the reaction CCHCH2CCCH2CH2CHO* → CCHCH2CCCH2CH2CO* + H* on Ru(0001) by RPBE//rev-vdW-DF2 => activation barrier from the adsorbed reactant 0.29 eV